Computed values

Compound  Space group  System  Functional  Remark  Harmonic wavenumber [cm-1]
α-Al2O3  R-3c  N on O's site next to N on O's site, charge 0, C1 symmetry, local vibrational mode: the only one, shared by the defect's N and N  RPBE at r²SCAN's lattice  its lab check passed, but had no case like this; may lie within the host's longitudinal optical band  898
otherwise H-covered Si(110)  -  band of the wag of H bonded to two Si (one mode per cell) at the reacting site after the step Si2H5* → SiH* + SiH4(g) (at two bonded surface atoms (Si-Si2H5 and Si-H)), 1.3 nm² cell  rev-vdW-DF2  the product may have lower forms  674